| Crystal | Case | Method | Remark | Transition-state energy relative to the gas-phase reactant [eV] |
|---|---|---|---|---|
| the reaction CH3CH2OH* → CH3CH2O* + H* on Mo(110) precovered with 2.3 (EtCp) per nm² | 1.75 nm² cell | RPBE//rev-vdW-DF2 | any barrier to entering the layer is left out | 0.88 |
| N2H4* → NH2NH* + H* on EtCp-precovered Ru(10-15) (1.8 EtCp/nm²) | supercell area of 1.69 nm² | RPBE//rev-vdW-DF2 | any barrier to entering the layer is left out | 0.34 |
| conversion of surface-bound H2 to 2 H adatoms on the Ir(211) facet with an EtCp surface density of 2.2 per nm² | supercell area of 1.82 nm² | optB88-vdW//rev-vdW-DF2 | the same calculation in rev-vdW-DF2 missed its lab check on clean surfaces' barriers; any barrier to entering the layer is left out; the saddle is mainly another motion than the bond's breaking | 0.00 |
| reaction Rh(MeCp)(chd)* → Rh(cyclo[C(CH2)CHCHCHCH])(chd)* + H* on Rh(211) precovered with 7.9 O per nm² | 1.78 nm² cell, chd: 1,3-cyclohexadiene | RPBE//rev-vdW-DF2 | the layer rearranges into a higher form than its reference, and a lower one may exist | 2.72 |